DFT results

Q: What does HSEsol give for a 2D slab of Cr2Se2ClI (Pmm2) (number of layers: 1) (remark: doubtful)?
A: The conduction band minimum below the vacuum level is 5.8 eV.

Q: What does HSE give for NaLiZnTe2 (P3m1)?
A: The computed minimum vertical band gap is 1.771 eV and the hole eff. mass (directional harmonic avg.) is 0.445 m0.

Task: estimate the TM result for substitutional In on the Ga site (InGa) in Ir2ZnGa (Fm-3m) (1-in-8 replacement) (remark: doubtful: it includes the strain energy of another functional's geometry).
Answer: substitution energy E_sub 1.1 eV

Task: estimate the r²SCAN result for substitutional Cl on the S site (ClS) (next to 3 Sn) in WSn3S4Se4 (R3m) (1-in-8 replacement).
Answer: substitution energy E_sub -1.3 eV